When O-site S in NaBa$_2$O$_6$I (space group No. 139) (1 in 18) is calculated with hybrid DFT (HSE06), the theoretical widest gap near the Fermi level is 3.269 eV and the theoretical gap between filled and empty levels is 3.269 eV.
When BeZnTe$_2$ (space group No. 156) is calculated with DFT (LDA), the theoretical widest gap near the Fermi level is 1.639 eV and the theoretical gap between filled and empty levels is 1.639 eV.
When PtSe (space group P42/m) is calculated with hybrid DFT (HSE06), the theoretical widest gap near the Fermi level is 0.929 eV and the theoretical gap between filled and empty levels is 0.929 eV.
When Br-site I in H$_4$CoO$_2$Br$_2$ (space group No. 12) (1 in 6) is calculated with hybrid DFT (HSE06) (remark: doubtful), the theoretical widest gap near the Fermi level is 3.736 eV.
We ran hybrid DFT (HSE06) on S-site Se (site 3 of 4) in Rb$_2$AgAsS$_4$ (space group No. 2) (1 in 16) and found that its theoretical widest gap near the Fermi level is 2.597 eV and its theoretical gap between filled and empty levels is 2.597 eV.
We ran hybrid DFT (HSE06) on a neutral Li vacancy in LiScTi2O6 (space group R3) (40-atom cell) and found that its theoretical widest gap near the Fermi level is 4.325 eV, its theoretical gap between filled and empty levels is 0.000 eV, its net spin moment of the cell is 1 μB and its largest spin moment on one atom is 0.174 μB.
When Hf$_3$SnS$_8$ (space group No. 10) is calculated with HSE06+D3(BJ), the theoretical widest gap near the Fermi level is 1.145 eV and the theoretical gap between filled and empty levels is 1.145 eV.
When MgZn$_2$S$_3$ (space group No. 186) is calculated with DFT-PBEsol, the theoretical widest gap near the Fermi level is 2.297 eV and the theoretical gap between filled and empty levels is 2.297 eV.
We ran hybrid DFT (HSE06) on CrV$_2$MoO$_6$ (space group No. 146) (remark: not the ground state; doubtful) and found that its theoretical widest gap near the Fermi level is 1.705 eV, its theoretical gap between filled and empty levels is 1.705 eV and its largest spin moment on one atom is 2.792 μB.
When Te substituting for Br (site 1 of 2) in Na2CaGeBr6 (space group R3) (1 in 18) is calculated with hybrid DFT (HSE06), the theoretical widest gap near the Fermi level is 2.443 eV, the theoretical gap between filled and empty levels is 1.298 eV, the net spin moment of the cell is 1 μB and the largest spin moment on one atom is 0.551 μB.
When Al substituting for Bi in Bi2O2Se (space group I4/mmm) (1 in 10) is calculated with hybrid DFT (HSE06), the theoretical widest gap near the Fermi level is 1.514 eV and the theoretical gap between filled and empty levels is 1.514 eV.
When the neutral B vacancy in HgB$_2$C$_8$N$_8$ (space group No. 164) (38-atom cell) is calculated with DD-RSH-CAM (remark: doubtful), the theoretical widest gap near the Fermi level is 4.709 eV.
We ran TM on Ti-site Nb in Hf$_4$TiS$_{10}$ (space group No. 164) (1 in 4) (remark: doubtful) and found that its theoretical widest gap near the Fermi level is 0.302 eV.
When Se-site P (site 5 of 5) in HfPt$_2$SSe$_5$ (space group No. 156) (1 in 20) is calculated with rMS-RPBEl, the theoretical widest gap near the Fermi level is 0.310 eV and the theoretical gap between filled and empty levels is 0.000 eV.
We ran BEEF-vdW on LaCrF$_6$ (space group No. 225) and found that its theoretical widest gap near the Fermi level is 2.438 eV and its theoretical gap between filled and empty levels is 2.438 eV.
When Tl substituting for Hg in Mg3HgSe4 (space group P-43m) (1 in 4) is calculated with DD-RSH-CAM, the theoretical widest gap near the Fermi level is 1.335 eV, the theoretical gap between filled and empty levels is 0.619 eV, the net spin moment of the cell is 1 μB and the largest spin moment on one atom is 0.237 μB.